{"formula": "gaseous RhCp(PH3)", "case": "name: (cyclopentadienyl)(phosphine)rhodium", "xc": "ωB97M-V//ωB97X-D3(BJ)", "remark": "the singlet is spin-contaminated, so the true gap may differ much; a ground state's spin is unsure", "ΔE_elec(singlet − triplet) [eV]": 0.12}
{"formula": "the reaction NH2NH* → NH2* + NH* on N/Ti-terminated TiN(100)", "xc": "optB88-vdW//rev-vdW-DF2", "remark": "the same calculation in rev-vdW-DF2 missed its lab check", "intrinsic activation energy of the surface step, from the adsorbed reactant [eV]": 0.81}
{"formula": "amorphous phase of In-Ga-Zn-O with 5:1:6 cation stoichiometry", "case": "Ga atom (neighbours O at 1.86, 1.91, 1.94, 1.95 and 2.14 Å; nearest metal Zn at 2.89 Å), no defects, quench #2", "xc": "LAK ΔSCF on r²SCAN geometries", "remark": "not checked against measurements; a learned potential made the glass", "ΔBE(Ga 2p) relative to the Ga mean in the defect-free film [eV]": 0.11}
{"formula": "hydrogenated amorphous silicon nitride (a-SiN:H, 20 at.% H, Si44N62H26 supercell)", "case": "one triplet O2 molecule, most favorable site in one cell, center to nearest glass atom 3.02 Å before insertion, shortest contact after insertion 2.55 Å for O–H, no thermal motion", "xc": "r²SCAN+rVV10", "remark": "the glass is a bond-switching model; the search can miss sites where the gas takes an electron or reacts", "harmonic vibrational frequency of the guest's highest mode with the glass atoms frozen [cm-1]": 1630, "2nd highest harmonic normal-mode frequency of the gas species with the glass network fixed [cm-1]": 60, "3rd highest harmonic vibrational wavenumber of the guest in the rigid glass [cm-1]": 40, "4th highest harmonic frequency from the guest-only partial Hessian [cm-1]": 40, "5th highest harmonic frequency from the guest-only partial Hessian [cm-1]": 30}
{"formula": "amorphous indium-gallium oxide (1:1 In:Ga)", "case": "O atom (of those within 4 Å) whose 1s level changes most at an O vacancy holding one H (charge -1; with two electrons trapped on metals)", "xc": "HSE06 on r²SCAN geometries", "remark": "such values missed their lab check; a learned potential made the glass; some sites may ionize in a larger cell; most sites are probably less stable than at charge +1", "average magnitude of C_Q = e²qQ/h for ¹⁷O across 10 sites [MHz]": 3.68, "minimum magnitude of the ¹⁷O quadrupolar coupling constant C_Q over 10 sites [MHz]": 1.66, "upper end of the range of ¹⁷O C_Q magnitudes across 10 sites [MHz]": 5.97, "1σ dispersion in the magnitude of C_Q (e²qQ/h) for ¹⁷O over 10 sites [MHz]": 1.72}
{"formula": "H2O⁺ + AlCl3 + 2e⁻ fragmentation channel of gas-phase AlCl3(OH2) under electron impact", "xc": "PBE0-D3(BJ)//ωB97X-D3(BJ)", "remark": "not checked against measurements", "thermodynamic threshold energy at 0 K [eV]": 13.51}
{"formula": "diamond cubic Si", "sg": "Fd-3m", "case": "Ag on Si's site, in its lowest form at each charge", "xc": "HSE06 hybrid DFT", "remark": "the spin is unsure", "(-1/0) thermodynamic transition level above the valence band edge [eV]": 0.67, "linear pressure coefficient of ε(0/-1) − E_VBM [meV/GPa]": -13, "rate of change with pressure of EC − ET for the (0/-1) level [meV/GPa]": -4, "observed": "Si (Fd-3m): defect level above the valence band = 0.34 eV (for Ag, 300 K, acceptor)"}
{"formula": "gas-phase dissociation Ni(allyl)⁻ → Ni + allyl⁻", "xc": "ωB97M-V//ωB97X-D3(BJ)", "remark": "not checked against measurements", "E_diss at 0 K [eV]": 2.08}
{"formula": "alpha-Ga2O3", "case": "Pb atom occupying a Ga lattice site (PbGa)", "xc": "DD-RSH-CAM", "remark": "a further charge may be stable; this method missed its lab check", "highest stable charge state [e]": 1, "lowest stable charge state q [e]": -1}
{"formula": "cubic Sc2O3", "sg": "Ia-3", "case": "interstitial Cr atom (Cr_i), chemical potentials referenced to the elemental phases", "xc": "HSE06 hybrid DFT", "remark": "a lower state may be missing; a hybrid suits this metal reservoir poorly; not checked against measurements", "defect formation energy at mid-gap [eV]": 1.34, "favoured charge state with the Fermi energy at the middle of the band gap [e]": 3, "formation energy at the VBM for charge state +4 [eV]": -7.48, "formation energy at the VBM for charge state +3 [eV]": -7.23, "formation energy at the VBM for charge state +2 [eV]": -3.90, "formation energy at the VBM for charge state +1 [eV]": -0.17}
{"formula": "OH-covered am-SiO2 in a rearranged geometry, with 1.4 × 10¹⁴ OH/cm² replaced by Cl", "case": "reaction OH(surface) + 1/2 Cl2(g) → Cl(surface) + 1/2 O2(g) + 1/2 H2(g), in-plane supercell area: 1.45 nm2", "xc": "RPBE//r²SCAN+rVV10", "remark": "not checked against measurements; one patch of a glass that a learned potential made", "coverage-averaged reaction energy, 0 → this coverage [eV]": 1.58}
{"formula": "monoclinic InGaZnO4", "sg": "P2/m", "case": "Sn–vacancy complex (SnGa–VZn), Ga and Zn ordered in rows, charge 0, spin 1/2, about C1 symmetry, nucleus: In with 6 O at 2.13 to 2.22 Å, 2.22 Å from the atom with the most spin, the higher in isotropic coupling's size of 2 such", "xc": "r²SCAN on HSE06 geometries", "remark": "this charge is never the stable one; the isotropic part lacks core polarization", "isotropic hyperfine coupling constant a_iso for ¹¹⁵In [MHz]": -186, "¹¹⁵In dipolar hyperfine coupling T (A∥ = A_iso + 2T) [MHz]": 1.40}